First-principles data

Within vdW-DF-cx, TlCu2InCl6 (space group No. 148) (at 1 GPa) (remark: doubtful: it relaxed to a cell whose proportions differ from the given one's by over 8%) is found to have a calculated band gap of 1.49 eV.